Calculations on cubic MgZrRhGa (space group F-43m) with PBEsol (remark: doubtful: the k-mesh, or the interpolation on it, may be too coarse) yield a reflectance at 589 nm of 49.59 % and an extinction coefficient at 589 nm of 2.768.
Calculations on orthorhombic V2SeS (space group Pmc21) with MS-B86bl yield a reflectance at 589 nm of 48.88 %, a refractive index at 589 nm of 3.319, an extinction coefficient at 589 nm of 2.705, a refractive index at 193 nm of 2.002 and an extinction coefficient at 193 nm of 2.316.
With SCAN+rVV10, we obtain for Li8Rh4AlGa3 (space group P-43m) (remark: doubtful: the cell isn't fully relaxed) a reflectance at 589 nm of 68.58 %, a refractive index at 589 nm of 1.734, an extinction coefficient at 589 nm of 3.820, a refractive index at 193 nm of 1.138 and an extinction coefficient at 193 nm of 1.120.
Calculations on Ta3Nb3Pt2 (space group R32) with r2SCAN yield a reflectance at 589 nm of 61.92 %, a refractive index at 589 nm of 4.055, an extinction coefficient at 589 nm of 4.129, a refractive index at 193 nm of 2.069 and an extinction coefficient at 193 nm of 2.447.
With PBEsol, we obtain for orthorhombic FeAl5Cd (space group Ama2) a reflectance at 589 nm of 62.98 %, a refractive index at 589 nm of 4.831, an extinction coefficient at 589 nm of 4.267, a refractive index at 193 nm of 0.466 and an extinction coefficient at 193 nm of 2.370.
With r2SCAN, we obtain for neutral antisite gold on the silver sublattice (AuAg) in orthorhombic Au3Ag (space group Pmm2) (32-atom cell) a reflectance at 589 nm of 78.92 %, a refractive index at 589 nm of 0.646, an extinction coefficient at 589 nm of 3.090, a refractive index at 193 nm of 1.379 and an extinction coefficient at 193 nm of 1.330.
With MS-B86bl, we obtain for cubic TiCuNiAl (space group F-43m) a reflectance at 589 nm of 45.12 %, a refractive index at 589 nm of 3.365, an extinction coefficient at 589 nm of 2.339, a refractive index at 193 nm of 1.543 and an extinction coefficient at 193 nm of 2.287.
With r2SCAN, we obtain for tetragonal Pt12GaPbAl2 (space group I4/mmm) a reflectance at 589 nm of 61.62 %, a refractive index at 589 nm of 4.803, an extinction coefficient at 589 nm of 4.047, a refractive index at 193 nm of 1.837 and an extinction coefficient at 193 nm of 1.763.
With PBEsol, we obtain for tetragonal NiCoAl5 (space group P4/mmm) a reflectance at 589 nm of 56.44 %, a refractive index at 589 nm of 2.622, an extinction coefficient at 589 nm of 3.310, a refractive index at 193 nm of 0.903 and an extinction coefficient at 193 nm of 2.502.
Calculations on La2Pd7PtAl6 (space group Pm) with PBEsol yield a reflectance at 589 nm of 60.70 %, a refractive index at 589 nm of 1.434, an extinction coefficient at 589 nm of 2.945, a refractive index at 193 nm of 1.514 and an extinction coefficient at 193 nm of 1.637.
With PBEsol, we obtain for monoclinic Sc2Zn2Sn (space group C2/m) a reflectance at 589 nm of 50.71 %, a refractive index at 589 nm of 3.066, an extinction coefficient at 589 nm of 2.889, a refractive index at 193 nm of 0.926 and an extinction coefficient at 193 nm of 2.352.
With r2SCAN, we obtain for B2 PtAl (space group Pm-3m) (remark: doubtful) a reflectance at 589 nm of 53.19 %, a refractive index at 589 nm of 1.543, an extinction coefficient at 589 nm of 2.592 and a refractive index at 193 nm of 2.233.
With LDA, we obtain for platinum replacing germanium (PtGe) in tetragonal GeS2 (space group P42/nmc) (1 in 8) a reflectance at 589 nm of 32.15 %, a refractive index at 589 nm of 3.108, an extinction coefficient at 589 nm of 1.202 and a refractive index at 193 nm of 1.889.
Calculations on tetragonal HfNi4Ga3 (space group P4/mmm) with PBEsol yield a reflectance at 589 nm of 48.28 %, a refractive index at 193 nm of 1.696 and an extinction coefficient at 193 nm of 2.277.
With r2SCAN, we obtain for hexagonal TiCoSi (space group P-62m) a reflectance at 589 nm of 56.26 %, a refractive index at 589 nm of 3.792, a refractive index at 193 nm of 2.127 and an extinction coefficient at 193 nm of 1.886.
Calculations on VS (space group Pnma) with PBEsol yield a reflectance at 589 nm of 54.98 %, a refractive index at 589 nm of 3.196, a refractive index at 193 nm of 2.341 and an extinction coefficient at 193 nm of 1.966.